Computed values

| Formula | Space group | Case | Theory | Remark | Computed band gap [eV] |
|---|---|---|---|---|---|
| ZrIr2Co | P4/mmm | -1.2% biaxial strain in the (100) plane | DFT (r2SCAN) | - | 0.00 |
| Re3Pt12Cu | P4/mmm, No. 123 | [001]–[100] shear strain: +3% | hybrid DFT (HSE06) | - | 0.00 |
| LaZn5 | F-43m, No. 216 | - | optB86b-vdW | - | 0.00 |
| Y2GaInN4 | Cmmm, No. 65 | - | DFT (PBEsol) | doubtful: the cell's symmetry or starting geometry may have kept it from a lower structure | 0.47 |
| Sb4N6S | Pnnm | - | DD-r2SCANH | - | 2.21 |
| CoPtPdSi3 | P4mm, No. 99 | at a pressure of 20 GPa | rSCAN | - | 0.00 |
| Ba5Hf4O13 | I4/mmm, No. 139 | +2% uniaxial strain parallel to [001] | DFT (r2SCAN) | - | 4.11 |
| TaIn2O4 | Imma, No. 74 | - | hybrid DFT (HSE06) | - | 0.00 |
| Ru8Ga | I4/mmm, No. 139 | lattice fixed to that of Co8Ga | DFT (PBEsol) | - | 0.00 |
| SrPdAl3 | I4mm, No. 107 | - | WC | - | 0.00 |
| Sc4Se3Te3 | R-3m, No. 166 | - | HSE06+D3 | - | 1.08 |
| LiTiRhSn | F-43m, No. 216 | lattice fixed to that of LiZrRhSn | MGGAC | - | 1.13 |
| TaNb10 | C2/m, No. 12 | at a pressure of 10 GPa | mTASK | - | 0.00 |
| SnPtS2Te2 | Imm2, No. 44 | -1% uniaxial strain parallel to [010] | hybrid DFT (HSE06) | doubtful | 0.26 |
| In2S2Se | R-3m, No. 166 | - | HSE06+D3(BJ) | - | 0.93 |
| MgGa6Al | P4/mmm, No. 123 | at a pressure of 10 GPa | DFT (PBEsol) | - | 0.00 |